Calculations on a complex of a substitutional Y impurity at the Al site and an O vacancy defect in α-Al<sub>2</sub>O<sub>3</sub> in R-3c, #167 (spin state with total moment 0 μB for defect charge 0 and 1 μB for defect charge -1) with DD-r²SCAN (remark: such values missed their lab check) yield a vertical luminescence energy for conduction-band electron capture, initial defect charge 0 of 0.81 eV, a vertical absorption energy for exciting an electron from the defect at charge -1 to the conduction band of 3.47 eV, a vertical luminescence energy for valence-band hole capture, initial defect charge -1 of 6.68 eV and a Franck-Condon photoionization energy for hole release from charge 0 of 9.34 eV.

With DFT-r2SCAN, we obtain for a complex of a substitutional Al impurity at the Si site and interstitial H in β-Si<sub>3</sub>N<sub>4</sub> in P6<sub>3</sub>/m, #176 (spin state with total moment 1 μB for defect charge -1 and 0 μB for defect charge -2) (remark: one charge is never the lowest (negative U); it has rearranged away from the named sites; the pair isn't bound at some charges; such energies were too low in their lab check) a vertical luminescence energy for conduction-band electron capture, initial defect charge -1 of 0.69 eV, a vertical absorption energy for exciting an electron from the defect at charge -2 to the conduction band of 4.27 eV, a vertical luminescence energy for valence-band hole capture, initial defect charge -2 of 0.71 eV and a Franck-Condon photoionization energy for hole release from charge -1 of 4.30 eV.

Calculations on a substitutional Ge impurity at the La site in A-type La<sub>2</sub>O<sub>3</sub> (spin state with total moment 1 μB for defect charge -2 and 0 μB for defect charge -3) with DD-r²SCAN (remark: one charge is never the lowest (negative U); it has rearranged away from the named sites; the host also self-traps holes; such values missed their lab check) yield a vertical luminescence energy for valence-band hole capture, initial defect charge -3 of 3.80 eV and a Franck-Condon photoionization energy for hole release from charge -2 of 5.68 eV.

Calculations on a complex of a substitutional S impurity at the O site and an O vacancy defect in beta-Ga<sub>2</sub>O<sub>3</sub> in C2/m, #12 (at O sites with 3 Ga neighbors (average 1.91 Å) and 3 Ga neighbors (average 1.91 Å), spin moment 0 μB in the +2 charge state and 1 μB in the +1 charge state, with the +2 charge state in a metastable structure) with DFT-r2SCAN (remark: one charge is never the lowest (negative U); the host also self-traps holes; such energies were too low in their lab check) yield a vertical luminescence energy for valence-band hole capture, initial defect charge +1 of 0.97 eV.

Calculations on a complex of a substitutional C impurity at the O site and a substitutional La impurity at the Hf site in baddeleyite-type HfO<sub>2</sub> (O sublattice position coordinated by 4 Hf atoms, mean separation 2.20 Å, total spin magnetization 0 μB (charge state -1), 1 μB (charge state -2), metastable state of the -1 defect) with DD-r²SCAN (remark: a lower electronic state was found; the host also self-traps holes; such values missed their lab check) yield a vertical luminescence energy for valence-band hole capture, initial defect charge -2 of 2.12 eV and a Franck-Condon photoionization energy for hole release from charge -1 of 3.88 eV.

Calculations on a complex of a substitutional F impurity at the O site and a substitutional Mg impurity at the Si site in alpha-quartz SiO<sub>2</sub> in P3<sub>2</sub>21, #154 (spin state with total moment 0 μB for defect charge +1 and 1 μB for defect charge 0) with DD-r²SCAN (remark: it has rearranged away from the named sites; a lower electronic state was found; such values missed their lab check) yield a vertical luminescence energy for conduction-band electron capture, initial defect charge +1 of 1.77 eV and a Franck-Condon photoionization energy for hole release from charge +1 of 8.81 eV.

Calculations on La on Zr's site in monoclinic ZrO2 in P21/c (net spin 3 μB at charge +2 and 2 μB at charge +1) with DD-r²SCAN (remark: the same atoms are lower as another defect; such values missed their lab check) yield a vertical luminescence energy for conduction-band electron capture, initial defect charge +2 of 3.92 eV.

With DFT-r2SCAN, we obtain for a substitutional Ag impurity at the Ti site in antiferrodistortive SrTiO<sub>3</sub> (spin state with total moment 1 μB for defect charge 0 and 2 μB for defect charge -1) (remark: one charge is never the lowest (negative U); depends on the cell's size; may include a distortion of the host itself; such energies were too low in their lab check) a vertical luminescence energy for conduction-band electron capture, initial defect charge 0 of 0.75 eV and a Franck-Condon photoionization energy for hole release from charge 0 of 1.55 eV.